We ran r2SCAN on Al4C2SeS in I-4, No. 82 and found that its maximum phonon frequency is 838 1/cm, its highest longitudinal-optic mode frequency at the Brillouin zone centre is 838 1/cm, its phonon band center is 382 1/cm, its equivalent Debye temperature for the first phonon frequency moment is 734 K, its largest phonon DOS gap is 136 1/cm and its zero-point energy correction is 71.1 meV/atom. We ran r2SCAN+rVV10 on SrSb2F12 in P-1 and found that its maximum phonon frequency is 725 1/cm, its highest longitudinal-optic mode frequency at the Brillouin zone centre is 725 1/cm, its phonon band center is 303 1/cm, its equivalent Debye temperature for the first phonon frequency moment is 581 K, its largest phonon DOS gap is 152 1/cm and its zero-point energy correction is 56.3 meV/atom. When β-strontium orthosilicate in P21/c, No. 14 is calculated with r2SCAN, the maximum phonon frequency is 1025 1/cm, the highest longitudinal-optic mode frequency at the Brillouin zone centre is 1025 1/cm, the phonon band center is 374 1/cm, the equivalent Debye temperature for the first phonon frequency moment is 718 K, the largest phonon DOS gap is 291 1/cm and the zero-point energy correction is 69.6 meV/atom. We ran r2SCAN+rVV10 on HfP2S6 in Fdd2, No. 43 and found that its maximum phonon frequency is 620 1/cm, its phonon band center is 271 1/cm, its equivalent Debye temperature for the first phonon frequency moment is 520 K, its largest phonon DOS gap is 102 1/cm, its zero-point energy correction is 50.4 meV/atom and its specific isochoric heat capacity c_v at T = 298 K is 0.435 J/(g K).